Simulation summary

r2SCAN+rVV10 run on I-42d ZnGeP2(101) on R3m BaTiO3(11-20) finished: work of separation = 0.94 J/m², shortest distance across = 1.92 Å, interface dipole = 0.99 eV
r2SCAN+rVV10 run on strontium selenide (100) on a rhombohedral gallium oxide (10-11) substrate finished: work of separation = 1.37 J/m², shortest distance across = 2.34 Å, interface dipole = -1.79 eV
r2SCAN+rVV10 run on LiPb(11-20) on a rhombohedral indium monoselenide (0001) substrate (remark: this method failed a lab check: work of separation) finished: work of separation = 0.39 J/m²
r2SCAN+rVV10 run on rhenium(0001)/gallium nitride (11−20) interface (remark: this method failed its lab check) finished: work of separation = 2.37 J/m², work of adhesion (at most twice the metal's surface energy) = 2.37 J/m², contact angle = 105 degrees